Computed values

## chalcopyrite CuAlS2
an optimally tuned hybrid (PBE-based) results
tuned short-range Hartree–Fock exchange fraction: 26.0 %
mean-square spread of the Wannier orbital chosen for optimal tuning: 3.40 Å²

## NaGaO2 in Pna21, #33
an optimally tuned hybrid (PBE-based) results
tuned short-range Hartree–Fock exchange fraction: 30.3 %
mean-square spread of the Wannier orbital chosen for optimal tuning: 0.98 Å²

## LaZn3As3 in Pnma, #62
an optimally tuned hybrid (PBE-based) results
tuned short-range Hartree–Fock exchange fraction: 25.3 %
mean-square spread of the Wannier orbital chosen for optimal tuning: 4.08 Å²

## CsBSe3 in P21/c
an optimally tuned hybrid (PBE-based) results
tuned short-range Hartree–Fock exchange fraction: 36.8 %
mean-square spread of the Wannier orbital chosen for optimal tuning: 2.88 Å²

## FeSi-type RuSi in P213
an optimally tuned hybrid (PBE-based) results
tuned short-range Hartree–Fock exchange fraction: 4.7 %
mean-square spread of the Wannier orbital chosen for optimal tuning: 3.82 Å²

## Mg2Ge3O8 in C2/m, #12
an optimally tuned hybrid (PBE-based) results
tuned short-range Hartree–Fock exchange fraction: 29.5 %
mean-square spread of the Wannier orbital chosen for optimal tuning: 0.83 Å²

## Ag2BeSnSe4 in I-4, #82
an optimally tuned hybrid (PBE-based) results
tuned short-range Hartree–Fock exchange fraction: 31.0 %
mean-square spread of the Wannier orbital chosen for optimal tuning: 2.43 Å²

## CuZn2AlTe4 in I-42m
an optimally tuned hybrid (PBE-based) results
tuned short-range Hartree–Fock exchange fraction: 34.1 %
mean-square spread of the Wannier orbital chosen for optimal tuning: 3.34 Å²